Q: What does band alignment in G0W0 (on r2SCAN's bands) give for the (010) surface plane of BrClNb2O4 (space group Pmn2_1, #31)?
A: The G0W0 ionization potential of the most stable surface is 9.03 eV and the G0W0 electron affinity is 5.53 eV.

Q: What does band alignment in G0W0 (on r2SCAN's bands) give for the (0001) surface plane of lead bromide iodide (space group P-3m1, #164)?
A: The G0W0 ionization potential of the most stable surface is 7.64 eV and the G0W0 electron affinity is 3.87 eV.

Q: What does band alignment in G0W0 (on r2SCAN's bands) give for the (100) surface plane of AlInSe4Zn (space group I-4, #82)?
A: The G0W0 ionization potential of the most stable surface is 7.90 eV and the G0W0 electron affinity is 4.98 eV.

Task: estimate the band alignment in G0W0 (on r2SCAN's bands) result for the (001) surface plane of zinc metaarsenite (space group P2_1/c, #14).
Answer: G0W0 ionization potential of the most stable surface 7.52 eV and G0W0 electron affinity 1.71 eV

Task: estimate the band alignment in G0W0 (on r2SCAN's bands) result for the (001) surface plane of Li2O4PbZn (space group I-42m, #121).
Answer: G0W0 ionization potential of the most stable surface 5.68 eV and G0W0 electron affinity 3.04 eV

Task: estimate the band alignment in G0W0 (on r2SCAN's bands) result for the (0001) surface plane of rosiaite (lead metaantimonate).
Answer: G0W0 ionization potential of the most stable surface 6.71 eV and G0W0 electron affinity 2.76 eV

Task: estimate the band alignment in G0W0 (on r2SCAN's bands) result for the (0001) surface plane of Bi2O6Sr (space group P-31m, #162).
Answer: G0W0 ionization potential of the most stable surface 6.73 eV and G0W0 electron affinity 3.60 eV

Q: What does band alignment in G0W0 (on r2SCAN's bands) give for the (11-20) surface of Bi2HgTiO6 (space group R3)?
A: The G0W0 ionization potential of the most stable surface is 6.78 eV and the G0W0 electron affinity is 3.39 eV.

Q: What does band alignment in G0W0 (on r2SCAN's bands) give for the (100) surface of TlSbO2 (space group C2/m)?
A: The G0W0 ionization potential of the most stable surface is 5.68 eV and the G0W0 electron affinity is 2.57 eV.

Q: What does band alignment in G0W0 (on r2SCAN's bands) give for the (10-14) surface plane of B2BaO6Pb (space group R-3, #148)?
A: The G0W0 ionization potential of the most stable surface is 7.66 eV and the G0W0 electron affinity is 3.35 eV.

Task: estimate the band alignment in G0W0 (on r2SCAN's bands) result for the (100) surface of BaSnI4 (space group C2/m).
Answer: G0W0 ionization potential of the most stable surface 7.26 eV and G0W0 electron affinity 3.70 eV

Q: What does band alignment in G0W0 (on r2SCAN's bands) give for the (001) surface of Pb2HgO2Cl2 (space group C2/m)?
A: The G0W0 ionization potential of the most stable surface is 7.02 eV and the G0W0 electron affinity is 3.34 eV.

Q: What does band alignment in G0W0 (on r2SCAN's bands) give for the (010) surface plane of OS2W (space group Pmn2_1, #31)?
A: The G0W0 ionization potential of the most stable surface is 8.00 eV and the G0W0 electron affinity is 6.45 eV.

Q: What does band alignment in G0W0 (on r2SCAN's bands) give for the (100) surface plane of P2S6Zr (space group P4_2/m, #84)?
A: The G0W0 ionization potential of the most stable surface is 7.10 eV and the G0W0 electron affinity is 4.24 eV.

Q: What does band alignment in G0W0 (on r2SCAN's bands) give for the (100) surface of TlNbOBr4 (space group C2)?
A: The G0W0 ionization potential of the most stable surface is 7.83 eV and the G0W0 electron affinity is 5.30 eV.